{"compound": "hydrogen-terminated Si(001) 2×1 surface", "system": "band of the rock of SiH2 bonded to two Si (the lower in wavenumber of 2 such; one mode per cell) at the reacting site before the step H* + H* → H2(g) (with both atoms from the first of two neighbouring top atoms that aren't dimerised (SiH-H and SiH-H); each site atom also has an outer H), 2.4 nm² cell", "method": "DFT (PBEsol)", "remark": "not checked against measurements; less sure, as it couples to atoms that were held; rough, from few k-points", "infrared intensity per cell, sum of the two in-plane polarizations [km/mol]": 18}